Computed values

| formula | space group | system | functional | shortest In-P distance (among the unstrained crystal's neighbours, at the highest stress) [Å] | longest In-P distance (among the unstrained crystal's neighbours, at the highest stress) [Å] | shortest Sc-P distance (among the unstrained crystal's neighbours, at the highest stress) [Å] | longest Sc-P distance (among the unstrained crystal's neighbours, at the highest stress) [Å] |
|---|---|---|---|---|---|---|---|
| InP | F$\bar{4}$3m | ordered alloy formed by replacing 1 out of every 8 In atoms with Sc, neutral In7ScP8 cell of symmetry F-43m, in tension along [111], other stresses relaxed | r²SCAN | 2.56 | 3.00 | 2.59 | 2.83 |